Simulation summary

Compound & Space group & Case & Theory & Remark & Result \\
\hline
BaF2 & Fm-3m & fluorite-type structure, in tension along [100], other stresses relaxed & PBEsol & not checked against measurements; in r2SCAN an instability sets in before the peak & ε$_{eng}$ at peak tensile stress 50 % \\
bare TiN(100) & - & surface Ti atom (bonded to 5 N, and to Cl of the adsorbate; 0.1 Å below the adsorbate-free surface's top heavy atom; one of 3 alike) beside intact adsorbed SiMeCl3, coverage 0.86 per nm² & RPBE ΔSCF on r2SCAN+rVV10 geometries & its lab check passed, but had no case like this; at best metastable, as a reacted form is lower & Ti 2p3/2 chemical shift referenced to the substrate's own Ti 2p3/2 line 0.03 eV \\
monoclinic HfO$_2$ & - & pair made of scandium incorporated on the hafnium sublattice and tungsten incorporated on the hafnium sublattice (Sc$_{\mathrm{Hf}}$–W$_{\mathrm{Hf}}$), charge +2, spin 1/2, about C1 symmetry, nucleus: W with 7 O at 1.85 to 2.25 Å, part of the defect, 3.66 Å from the atom with the most spin & PBEsol on HSE06 geometries & transition-metal guests' couplings missed their lab check; the isotropic part lacks core polarization & dipolar hyperfine constant T(¹⁸³W) (A∥ = A$_{iso}$ + 2T) 0.17 MHz \\
bare Pd(111) & - & C atom (in CO; bonded to O, and to 3 Pd of the surface) of the adsorbed product of the step CoCp(CO)2 → Co(C5H5)(CO)* + CO*, coverage 0.95 per nm² & r2SCAN ΔSCF on r2SCAN+rVV10 geometries & its lab check passed, but had no case like this; may be in another magnetic state; the product may have lower forms & C 1s core-level binding energy (CLBE, Fermi-level reference, aligned to one measured peak) 285.58 eV \\
SiMe3Cl adsorbed on Si(111), with one F on each top Si atom & - & not dissociated, surface concentration 0.87E14 cm-2 & rev-vdW-DF2//r2SCAN+rVV10 & not checked against measurements; an idealized termination & electronic adsorption energy ΔE$_{ads}$, exothermic negative -0.25 eV \\
aqueous oxidation of the Si-H bond of Si(OSiH$_3$)(SiH$_3$)$_2$-H (a cluster model of silicon's native oxide) by H$_2$SO$_5$ & - & one-step oxidation by 1 molar preassociated etchant with 3 added explicit waters & LC-ωPBE-D3(BJ)/SMD//B3LYP-D4 & this method missed its lab check & free energy of activation ΔG$_{act}$ (25 °C, max. rise from reactants or any prior minimum) 145.7 kJ/mol; log₁₀(k$_{TST}$/s⁻¹) per bond (25 °C, [preassociated etchant] = 1 M) -12.7 \\
α-cristobalite SiO2(101) with 4.9 single silanols per nm² & - & band of the bend of OH bonded to Si (mixed with the Si-O stretch of OH bonded to Si; motion of the slab's own bonds; 5 modes per cell) at the reacting site after the step Hf-O-H* + ZrCl4 → Hf-O-ZrCl3* + HCl (earlier: HfCl4 binds at O-H and loses Cl as HCl, then H2O replaces the grafted group's Cl with OH, releasing HCl (three times)), 1.6 nm² cell & rev-vdW-DF2 & such values missed their lab check in r2SCAN+rVV10; the product may have lower forms & intensity-weighted ⟨ν̃_harm⟩ 887 cm⁻¹ \\
Al8SbAs7 & F-43m & interstitial P, an ordered alloy & HSE06 & a lower state may be missing; a charge may not be stable; this method missed its lab check & trap level E$_t$ − E$_v$ (+/0) 0.81 eV; donor ionization energy (+/0) 0.85 eV; acceptor ionization energy (0/−) 0.88 eV; trap depth E$_c$ − E$_t$ (0/−) 0.79 eV \\
gaseous VCl3(NiPr2) & - & name: trichloro(diisopropylamido)vanadium & G0W0@ωB97X-D3(BJ)//ωB97X-D3(BJ) & not checked against measurements & ionisation energy of occupied level 31, counted from the highest, degenerate levels grouped 24.2 eV; ionisation energy of occupied level 32, counted from the highest, degenerate levels grouped 25.7 eV; ionisation energy of occupied level 33, counted from the highest, degenerate levels grouped 28.5 eV \\
Nb4N3 & I4/mmm & interstitial F, F takes a site of N and pushes that atom out, under 1 bar each of HF and H2, if no compound forms & RPBE on rescaled r2SCAN geometries & not checked against measurements; the lowest interstitial has a host atom off its site, which may take a high barrier to reach & common logarithm of the equilibrium F-to-host atom ratio in solid solution at 100 °C -31.0; common logarithm of the equilibrium F-to-host atom ratio in solid solution at 400 °C -19.0; common logarithm of the equilibrium F-to-host atom ratio in solid solution at 800 °C -13.4 \\
Nb$_2$N & P$\bar{3}$1m & vacancy-assisted antimony migration, substituting for Nb, as a complex with a vacant Nb site & r2SCAN & this method missed its lab check & extrinsic diffusion activation energy (fixed vacancy concentration) 2.61 eV \\
the reaction AlH3(N(CH3)3)* → AlH3* + N(CH3)3* on Al/Ir-terminated IrAl(110) precovered with 6.8 Cl per nm² & - & 1.02 nm² cell & rev-vdW-DF2 & this method missed its lab check on clean surfaces' barriers; it may split as it lands & E$_{TS}$ − E$_{IS}$, with the adsorbed reactant as initial state 0.89 eV \\
Pt(111) (clean surface) & - & ordered monolayer of the phosphonic acid C6H2F5O3P (R-PO(OH)2 → RPO3H* + ½ H2, R = pentafluorophenyl), 3 × 10¹⁴ molecules/cm², 1 per cell & r2SCAN+rVV10 on rev-vdW-DF2 geometries & not checked against measurements & average reaction energy per adsorbate (uncoated surface and gas as reference, negative = favourable) -1.29 eV; bare-substrate work function 5.84 eV \\
GaSb & - & iridium incorporated on the gallium sublattice (Ir$_{\mathrm{Ga}}$) & HSE06 & an unsure finite-size correction & FWHM at 300 K of the luminescence from hole capture by a centre of charge -1 0.20 eV \\
an O vacancy holding one H in amorphous In-Sb oxide (In:Sb = 5:1) & - & - & HISS & a learned potential made the glass; not checked against measurements & reaction energy per H for filling the vacancy with H from H$_2$(g), standard deviation over sites (q = 0 empty, q = +1 filled, E$_F$ at CBM) 0.47 eV; reaction energy per H for filling the vacancy with H from H$_2$(g), standard deviation over sites (q = +2 empty, q = +1 filled, E$_F$ at CBM) 0.74 eV \\
4H-SiC & P6$_3$mc & pair made of carbon on the silicon site and silicon on the carbon site (C$_{\mathrm{Si}}$–Si$_{\mathrm{C}}$), 4H polytype, charge +1, spin 1/2, on the hexagonal site of C and the quasi-cubic site of Si, about Cs symmetry, nucleus: C with 3 C at 1.64 to 1.65 Å and 1 Si at 1.84 Å, part of the defect, 1.84 Å from the atom with the most spin & r2SCAN on HSE06 geometries & - & Voronoi spin population of the atom -0.001 electrons \\
Mn substituted on the Sc site at the Al$_3$Sc (L1₂) Σ3 (112)[1$\bar{1}$0] symmetric tilt boundary & - & 0.61 solute atoms/nm² & RPBE & not checked against measurements & lowest segregation energy relative to the same kind of site in bulk Al$_3$Sc (negative if bound) -0.80 eV \\
alpha-Al2O3 & R-3c & Hf on Al's site next to Zn on Al's site, charge -1, spin 1/2, about C1 symmetry, nucleus: Al with 6 O at 1.85 to 2.00 Å, 3.52 Å from the atom with the most spin & DD-PBE0 on HSE06 geometries & - & quadrupole coupling constant C$_Q$(²⁷Al) -5.32 MHz; Voronoi spin population of the atom 0.005 electrons \\
amorphous In-Ga-Zn-O (In:Ga:Zn = 1:4:1) & - & O atom (neighbours Ga at 1.80 Å (which has 4 O), Zn at 1.91 Å (4 O), In at 2.39 Å (5 O)), undefected host, quenched structure no. 8, broadening width 1 eV, energies corrected to reproduce the experimental peak in ZnO & r2SCAN with a full core hole & such values missed their lab check; a learned potential made the glass & O K-edge XANES onset energy at σ = 0.25 Mb 531.62 eV; intensity-weighted mean energy of the O K-edge absorption (528–548 eV) 538.46 eV; location of the 1st of 5 maxima in the O K-edge absorption cross-section 533.2 eV; photon energy of O K-edge absorption peak 2 of 5 536.0 eV; O K-edge absorption peak energy (3rd of 5 peaks) 538.0 eV; location of the 4th of 5 maxima in the O K-edge absorption cross-section 543.1 eV \\
V_N–H complex near the Si$_3$N$_4$/polar GaN interface & - & 1.4 Å from the Si$_3$N$_4$/Ga-face GaN(0001) interface (interface 1), on the GaN side & HSE06 & one site in one model; the passivant doesn't stay bonded at the defect; its depth differs with its charge; not checked against measurements & binding energy of H referenced to interstitial H (4.9 Å into GaN), Fermi energy at the VBM of GaN, positive = bound 0.09 eV; H binding energy, interstitial reference 4.9 Å into the GaN (positive = bound), E$_F$ at the GaN midgap 0.76 eV \\
antipolar orthorhombic (Pbca) Hf0.5Zr0.5O2 with Y on 12.5% of the cation sites and compensating vacancies on 3.12% of the O sites & - & clamped to the polar phase's (111) plane at 0% biaxial strain, in its own lowest orientation, one quasi-random Hf14Zr14Y4O62 cell & LDA & not checked against measurements & relative energy with respect to the ferroelectric Pca2_1 film -1.4 meV per formula unit \\
reaction of ReCl$_5$ with SiHCl$_3$ to form Re(SiCl$_3$)Cl$_4$ and HCl in the gas phase & - & - & transition-state theory with Eckart tunneling on ωB97M-V//ωB97X-D3(BJ) & not checked against measurements; strong spin-orbit coupling is left out & log10 of the per-collision reaction probability at 100 °C in the high-pressure limit -22.5; log10 of the per-collision reaction probability at 200 °C in the high-pressure limit -18.8; log10 of the per-collision reaction probability at 300 °C in the high-pressure limit -16.4; log10 of the per-collision reaction probability at 400 °C in the high-pressure limit -14.7 \\
amorphous In-Zn oxide (In:Zn = 1:2) & - & O atom (bonded to 2 In and 2 Zn; 2.60 Å from the defect) at an O vacancy holding two H (charge 0; as two H on metals; the missing O was bonded to 1 In and 3 Zn; nearest metals Zn at 1.8 Å, In at 1.8 Å, Zn at 2.2 Å, Zn at 2.7 Å and In at 3.2 Å) & HSE06 on r2SCAN geometries & such values missed their lab check; a learned potential made the glass & C_Q(¹⁷O) -1.66 MHz \\
substitutional Zn on an Hf site near the amorphous HfO$_2$/amorphous In$_3$GaZn$_2$O$_8$ interface & - & interface 2, depth 1.7 Å into a-HfO$_2$, 6 oxygen neighbors & HSE06 & one site in one model & spin-only total magnetic moment of the supercell, charge state -1 1 μ_B; d$_{min}$ of the Zn atom (bond to O, q = -1) 2.003 Å; IAO partial charge on Zn (charge state -1) 1.51 e; largest local magnetic moment by Hirshfeld analysis, on O, charge state -1 0.69 μ_B \\